DFT results

r²SCAN predicts that Y2FePdC in P4/mmm has an intensity reflection coefficient at 450 nm of 41 %, an intensity reflection coefficient at 550 nm of 49 %, an intensity reflection coefficient at 633 nm of 49 % and an intensity reflection coefficient at 650 nm of 49 %. r²SCAN gives YCu2Ge2 in I4/mmm an intensity reflection coefficient at 450 nm of 49 %, an intensity reflection coefficient at 550 nm of 47 %, an intensity reflection coefficient at 633 nm of 50 % and an intensity reflection coefficient at 650 nm of 51 %. r²SCAN gives CoSnSb in F-43m an intensity reflection coefficient at 450 nm of 46 %, an intensity reflection coefficient at 550 nm of 45 %, an intensity reflection coefficient at 633 nm of 48 % and an intensity reflection coefficient at 650 nm of 50 %. r²SCAN predicts that Pb2P3O10 in Cm has an intensity reflection coefficient at 450 nm of 8 %, an intensity reflection coefficient at 550 nm of 7 %, an intensity reflection coefficient at 633 nm of 7 % and an intensity reflection coefficient at 650 nm of 7 %. r²SCAN predicts that Ta6NbRu in I4/mmm has an intensity reflection coefficient at 450 nm of 54 %, an intensity reflection coefficient at 550 nm of 56 %, an intensity reflection coefficient at 633 nm of 58 % and an intensity reflection coefficient at 650 nm of 59 %. r²SCAN predicts that YAu6Sn in C2/m has an intensity reflection coefficient at 450 nm of 63 %, an intensity reflection coefficient at 550 nm of 70 %, an intensity reflection coefficient at 633 nm of 72 % and an intensity reflection coefficient at 650 nm of 72 %. r²SCAN gives Sc2Ru2Al in Immm an intensity reflection coefficient at 450 nm of 54 %, an intensity reflection coefficient at 550 nm of 55 %, an intensity reflection coefficient at 633 nm of 56 % and an intensity reflection coefficient at 650 nm of 55 %. r²SCAN gives Sr2CaAg9 in R-3m an intensity reflection coefficient at 450 nm of 70 %, an intensity reflection coefficient at 550 nm of 78 %, an intensity reflection coefficient at 633 nm of 81 % and an intensity reflection coefficient at 650 nm of 82 %. r²SCAN predicts that CaLa5Ag6 in Cmmm has an intensity reflection coefficient at 450 nm of 44 %, an intensity reflection coefficient at 550 nm of 55 %, an intensity reflection coefficient at 633 nm of 48 % and an intensity reflection coefficient at 650 nm of 49 %. r²SCAN predicts that CaNiCu2 in R-3m has an intensity reflection coefficient at 450 nm of 54 %, an intensity reflection coefficient at 550 nm of 55 %, an intensity reflection coefficient at 633 nm of 55 % and an intensity reflection coefficient at 650 nm of 55 %. r²SCAN gives Ag4Se in I4/m an intensity reflection coefficient at 450 nm of 46 %, an intensity reflection coefficient at 550 nm of 43 %, an intensity reflection coefficient at 633 nm of 45 % and an intensity reflection coefficient at 650 nm of 44 %. r²SCAN predicts that Sc2RhGa5 in I4/mmm has an intensity reflection coefficient at 450 nm of 55 %, an intensity reflection coefficient at 550 nm of 58 %, an intensity reflection coefficient at 633 nm of 61 % and an intensity reflection coefficient at 650 nm of 61 %. r²SCAN predicts that TmAuAl in Pnma has an intensity reflection coefficient at 450 nm of 46 %, an intensity reflection coefficient at 550 nm of 54 %, an intensity reflection coefficient at 633 nm of 55 % and an intensity reflection coefficient at 650 nm of 55 %. r2SCAN+rVV10 predicts that BaAgSe2 in P4/mmm has an intensity reflection coefficient at 450 nm of 11 %, an intensity reflection coefficient at 550 nm of 38 %, an intensity reflection coefficient at 633 nm of 49 % and an intensity reflection coefficient at 650 nm of 47 %. r²SCAN gives Ni4AuN in C2/c an intensity reflection coefficient at 450 nm of 49 %, an intensity reflection coefficient at 550 nm of 54 %, an intensity reflection coefficient at 633 nm of 56 % and an intensity reflection coefficient at 650 nm of 57 %. r²SCAN predicts that PdAg2Au in F-43m has an intensity reflection coefficient at 450 nm of 53 %, an intensity reflection coefficient at 550 nm of 53 %, an intensity reflection coefficient at 633 nm of 60 % and an intensity reflection coefficient at 650 nm of 62 %.